First-principles data

LAK + defect scattering theory predicts that an Al interstitial (Al_i) in Al-Lu compound Al3Lu (Pm-3m) (remark: not checked against measurements; another form has nearly the same energy) has a dilute-limit defect resistivity per at.% of 14.0 μΩ cm per at.%.
r2SCAN + defect scattering theory gives a Si vacancy (V_Si) in Mo5Si3 (molybdenum silicide) (I4/mcm) (the 8h Si site) (remark: not checked against measurements) a direction-averaged residual resistivity per atomic percent in the dilute limit of 23.5 μΩ cm per at.%, a residual resistivity increase per at.% of defects along [100], dilute limit of 23.2 μΩ cm per at.% and a Δρ_0,c per at.% in the dilute limit of 24.0 μΩ cm per at.%.